DFT results

Q: What does DFT-HSE06 give for ordered Sc$_{0.5}$Ga$_{0.5}$N (Cm) (under uniaxial strain of -2% in the [010] direction)?
A: The lattice constant a is 11.49 Å, the lattice constant b is 3.316 Å, the lattice constant c is 6.095 Å, the density is 4.776 g/cm³, the mean distance to the nearest neighbour is 1.971 Å and the shortest distance from Sc to its first shell of neighbours is 2.039 Å.

Task: estimate the DFT-r2SCAN result for BaHBrCl (Pm) ((001) biaxial strain, ε = +0.5%).
Answer: lattice constant a 5.356 Å, lattice constant b 5.405 Å, lattice constant c 7.550 Å, density 3.854 g/cm³, mean distance to the nearest neighbour 2.522 Å and shortest distance from Ba to its first shell of neighbours 3.252 Å

Q: What does DFT-r2SCAN give for Ba$_2$CuZn (R3m) (under an applied pressure of 3 GPa)?
A: The lattice constant a is 4.406 Å, the lattice constant c is 22.79 Å, the density is 5.246 g/cm³, the mean distance to the nearest neighbour is 2.910 Å, the shortest distance from Zn to its first shell of neighbours is 2.544 Å and the longest distance from Zn to its first shell of neighbours is 2.544 Å.

Task: estimate the DFT-PBEsol result for GaAl$_2$B$_2$N$_5$ (R3m) ((0001) biaxial strain, ε = -1.5%).
Answer: lattice constant a 2.873 Å, lattice constant c 36.06 Å, density 4.160 g/cm³, mean distance to the nearest neighbour 1.682 Å, shortest distance from N to its first shell of neighbours 1.503 Å and longest distance from N to its first shell of neighbours 1.929 Å

Task: estimate the DFT-r2SCAN result for SrInClBr$_2$ (P2$_1$/m) ((001) biaxial strain, ε = +2.4%).
Answer: lattice constant a 7.907 Å, lattice constant b 4.827 Å, lattice constant c 9.248 Å, density 3.745 g/cm³, mean distance to the nearest neighbour 3.045 Å and shortest distance from Sr to its first shell of neighbours 2.957 Å

Q: What does r2SCAN+rVV10 give for AlSiTe$_3$ (C2/m) ((001) biaxial strain, ε = +1.5%)?
A: The lattice constant a is 6.958 Å, the lattice constant b is 12.06 Å, the lattice constant c is 7.499 Å, the density is 4.856 g/cm³, the mean distance to the nearest neighbour is 2.544 Å and the shortest distance from Al to its first shell of neighbours is 2.851 Å.

Task: estimate the DFT-r2SCAN result for Pt$_2$CuZn (Pmm2).
Answer: lattice constant a 2.740 Å, lattice constant b 3.799 Å, lattice constant c 5.376 Å, density 15.41 g/cm³ and mean distance to the nearest neighbour 2.597 Å

Q: What does DFT-HSE06 give for Fr$_5$CuO$_2$Te (P4/mmm) ((110) biaxial strain, ε = -3%)?
A: The lattice constant a is 6.115 Å, the lattice constant c is 9.428 Å, the density is 6.316 g/cm³, the mean distance to the nearest neighbour is 2.733 Å, the shortest distance from Cu to its first shell of neighbours is 1.789 Å and the longest distance from Cu to its first shell of neighbours is 1.789 Å.

Task: estimate the DFT-PBEsol result for LuYO$_4$ (Cm).
Answer: lattice constant a 6.753 Å, lattice constant b 3.631 Å, lattice constant c 6.051 Å, density 7.378 g/cm³, mean distance to the nearest neighbour 1.964 Å and β of the conventional cell 95.90 °

Q: What does DFT-HSE06 give for ordered Mg$_{0.5}$Hg$_{0.5}$Se (I-42d)?
A: The lattice constant a is 6.045 Å, the lattice constant c is 12.19 Å, the density is 5.709 g/cm³, the mean distance to the nearest neighbour is 2.602 Å, the shortest distance from Se to its first shell of neighbours is 2.578 Å and the longest distance from Se to its first shell of neighbours is 2.674 Å.

Q: What does DFT-r2SCAN give for Sr$_2$ZrTiO$_6$ (C2/m) ((001) biaxial strain, ε = +0.8%)?
A: The lattice constant a is 9.880 Å, the lattice constant b is 5.716 Å, the lattice constant c is 5.693 Å, the density is 5.224 g/cm³, the mean distance to the nearest neighbour is 2.097 Å and the shortest distance from Sr to its first shell of neighbours is 2.542 Å.

Task: estimate the DFT-r2SCAN result for Zr$_4$TiNb$_3$Ge$_4$ (I-42m).
Answer: lattice constant a 5.427 Å, lattice constant c 15.10 Å, density 7.333 g/cm³ and mean distance to the nearest neighbour 2.754 Å

Q: What does DFT-r2SCAN give for ZnGa$_2$STe$_2$Se (P1) ((100) biaxial strain, ε = +1.6%)?
A: The lattice constant a is 5.701 Å, the lattice constant b is 5.925 Å, the lattice constant c is 6.973 Å, the density is 4.963 g/cm³, the mean distance to the nearest neighbour is 2.436 Å and the shortest distance from S to its first shell of neighbours is 2.325 Å.

Q: What does DFT-r2SCAN give for D022 VPd$_3$ ((001) biaxial strain, ε = -2%)?
A: The lattice constant a is 3.778 Å, the lattice constant c is 7.962 Å, the density is 10.82 g/cm³, the mean distance to the nearest neighbour is 2.672 Å, the shortest distance from V to its first shell of neighbours is 2.672 Å and the longest distance from V to its first shell of neighbours is 2.744 Å.
As measured, unstrained VPd3 (D022, I4/mmm) has a = 3.847, c = 7.753 Å.

Q: What does DFT-r2SCAN give for YCuIn5 (P4/mmm)?
A: The lattice constant a is 4.637 Å, the lattice constant c is 7.530 Å, the density is 7.451 g/cm³ and the mean distance to the nearest neighbour is 2.897 Å.

Task: estimate the DFT-r2SCAN result for CdInGaSe2Te2 (C2) (at 2 GPa).
Answer: lattice constant a 8.419 Å, lattice constant b 11.27 Å, lattice constant c 6.041 Å, density 5.665 g/cm³, mean distance to the nearest neighbour 2.530 Å and shortest distance from In to its first shell of neighbours 2.599 Å

Q: What does DFT-HSE06 give for LaLuO$_3$ (Pnma)?
A: The lattice constant a is 6.010 Å, the lattice constant b is 8.399 Å, the lattice constant c is 5.812 Å, the density is 8.191 g/cm³ and the mean distance to the nearest neighbour is 2.242 Å.

Q: What does DFT-r2SCAN give for KRbH$_2$F$_4$ (I422) (under an applied pressure of 2 GPa)?
A: The lattice constant a is 5.640 Å, the lattice constant c is 6.836 Å, the density is 3.094 g/cm³, the mean distance to the nearest neighbour is 1.542 Å, the shortest distance from H to its first shell of neighbours is 1.135 Å and the longest distance from H to its first shell of neighbours is 1.135 Å.

Task: estimate the DFT-r2SCAN result for PdF$_3$ (R-3c).
Answer: lattice constant a 5.095 Å, lattice constant c 14.15 Å, density 5.120 g/cm³, mean distance to the nearest neighbour 2.007 Å, shortest distance from Pd to its first shell of neighbours 2.007 Å and longest distance from Pd to its first shell of neighbours 2.007 Å
Experimentally, PdF3 (R-3c) has a = 5.009, c = 14.118 Å (PdF3 type).

Q: What does DFT-r2SCAN give for BaSrCa2Cu (P4/mmm)?
A: The lattice constant a is 5.904 Å, the lattice constant c is 6.068 Å, the density is 2.894 g/cm³ and the mean distance to the nearest neighbour is 3.213 Å.

Task: estimate the DFT-PBEsol result for Fe$_2$Co (Cmmm).
Answer: lattice constant a 3.964 Å, lattice constant b 11.91 Å, lattice constant c 2.799 Å, density 8.577 g/cm³ and mean distance to the nearest neighbour 2.426 Å

Q: What does DFT-r2SCAN give for Al5AsSb4 (R3m) (-0.8% biaxial strain in the (0001) plane)?
A: The lattice constant a is 4.270 Å, the lattice constant c is 52.92 Å, the density is 4.155 g/cm³, the mean distance to the nearest neighbour is 2.598 Å, the shortest distance from Al to its first shell of neighbours is 2.468 Å and the longest distance from Al to its first shell of neighbours is 2.672 Å.

Task: estimate the HSE06+D3 result for SeOF2 (P21/m) (at 3 GPa).
Answer: lattice constant a 3.909 Å, lattice constant b 6.996 Å, lattice constant c 4.420 Å, density 3.899 g/cm³, mean distance to the nearest neighbour 1.668 Å and shortest distance from F to its first shell of neighbours 1.757 Å

Task: estimate the DFT-r2SCAN result for Sr$_6$ZrO$_8$ (Fm-3m).
Answer: lattice constant a 10.14 Å, density 4.738 g/cm³ and mean distance to the nearest neighbour 2.352 Å